DFT (r2SCAN) predicts that V3WAl2C2 (space group P3m1) has a lattice parameter a of 2.921 angstrom, a lattice parameter c of 13.21 angstrom, a D_calc of 7.057 g/cc and a mean nearest-neighbor separation of 2.202 angstrom. As measured, unstrained CdS (P63mc) has a = 4.137, c = 6.716 Å (300 K). As measured, unstrained CdS (greenockite, hexagonal, P63mc) has a density of 4.82 g/cm³. DFT (r2SCAN) predicts that greenockite (CdS) (uniaxial [11-20] strain of +1%) has a lattice parameter a of 4.163 angstrom, a lattice parameter c of 6.756 angstrom, a D_calc of 4.698 g/cc, a mean nearest-neighbor separation of 2.548 angstrom, a shortest bond length from S to its first coordination sphere of 2.548 angstrom and a maximum first-shell S–neighbour separation r_max of 2.554 angstrom. hybrid DFT (HSE06) gives Ra2AuInO4 (space group P4/mmm) (biaxially strained by -0.75% in the (110) plane) a lattice parameter a of 4.211 angstrom, a lattice parameter c of 8.502 angstrom, a D_calc of 9.118 g/cc, a mean nearest-neighbor separation of 2.253 angstrom, a shortest bond length from In to its first coordination sphere of 2.106 angstrom and a maximum first-shell In–neighbour separation r_max of 2.261 angstrom. When Al2O3 (phase not stated) is measured, the density is 3.97 g/cm³ (298 K, fiber). DFT (r2SCAN) gives Al2O3 (space group R3m) a lattice parameter a of 3.002 angstrom, a lattice parameter c of 17.32 angstrom, a D_calc of 3.756 g/cc, a mean nearest-neighbor separation of 1.863 angstrom, a shortest bond length from Al to its first coordination sphere of 1.734 angstrom and a maximum first-shell Al–neighbour separation r_max of 1.984 angstrom. Measurements on PdO (P42/mmc) find a = 3.036, c = 5.327 Å (0% H2O end of hydrated oxide series, X-ray diffraction) and a density of 8.31 g/cm³. DFT (r2SCAN) predicts that tetragonal PdO (space group P42/mmc) has a lattice parameter a of 3.056 angstrom, a lattice parameter c of 5.373 angstrom, a D_calc of 8.103 g/cc, a mean nearest-neighbor separation of 2.034 angstrom, a shortest bond length from O to its first coordination sphere of 2.034 angstrom and a maximum first-shell O–neighbour separation r_max of 2.034 angstrom. DFT (r2SCAN) predicts that CrAu3 (space group Pm-3m) has a lattice parameter a of 4.089 angstrom, a D_calc of 15.61 g/cc and a mean nearest-neighbor separation of 2.892 angstrom. Experimentally, TeO2 (P41212) at ambient pressure has a density of 5.9 g/cm³. hybrid DFT (HSE06) predicts that TeO2 (space group Fdd2) (at 15 GPa) has a lattice parameter a of 7.381 angstrom, a lattice parameter c of 4.041 angstrom, a D_calc of 6.977 g/cc, a mean nearest-neighbor separation of 1.882 angstrom, a shortest bond length from O to its first coordination sphere of 1.882 angstrom and a maximum first-shell O–neighbour separation r_max of 2.075 angstrom. In experiments on unstrained Ti (hexagonal, P63/mmc), a = 2.951, c = 4.685 Å. In experiments on unstrained Ti (α, hexagonal close-packed, P63/mmc), the density is 4.51 g/cm³ (298 K). DFT (PBEsol) predicts that α-Ti (space group P63/mmc) (uniaxial [1-100] strain of -0.8%) has a lattice parameter a of 2.885 angstrom, a lattice parameter c of 4.602 angstrom, a D_calc of 4.767 g/cc, a mean nearest-neighbor separation of 2.841 angstrom, a shortest bond length from Ti to its first coordination sphere of 2.841 angstrom and a maximum first-shell Ti–neighbour separation r_max of 2.908 angstrom. DFT (PBEsol) predicts that AuInTe4 (space group C2/m) (+3% biaxial strain in the (001) plane) has a lattice parameter a of 13.28 angstrom, a unit-cell parameter b of 4.347 angstrom, a lattice parameter c of 7.309 angstrom, a D_calc of 7.972 g/cc, a mean nearest-neighbor separation of 2.839 angstrom and a shortest bond length from In to its first coordination sphere of 2.948 angstrom. DFT (PBEsol) gives LaCoIrGe2 (space group I-4m2) a lattice parameter a of 4.078 angstrom, a lattice parameter c of 10.53 angstrom, a D_calc of 10.15 g/cc and a mean nearest-neighbor separation of 2.563 angstrom. DFT (r2SCAN) predicts that ordered W0.5Mo0.5Si1.75Ge0.25 (space group I4mm) (at 3 GPa) has a lattice parameter a of 4.534 angstrom, a lattice parameter c of 15.66 angstrom, a D_calc of 8.551 g/cc, a mean nearest-neighbor separation of 2.583 angstrom, a shortest bond length from Ge to its first coordination sphere of 2.605 angstrom and a maximum first-shell Ge–neighbour separation r_max of 2.650 angstrom. Experimentally, BeS (F-43m) has a = 4.86 Å (sphalerite, powder) and a density of 2.36 g/cm³ (cubic, 298 K). DFT (r2SCAN) predicts that zinc blende BeS (space group F-43m) has a lattice parameter a of 4.869 angstrom, a D_calc of 2.364 g/cc, a mean nearest-neighbor separation of 2.108 angstrom, a shortest bond length from S to its first coordination sphere of 2.108 angstrom and a maximum first-shell S–neighbour separation r_max of 2.108 angstrom.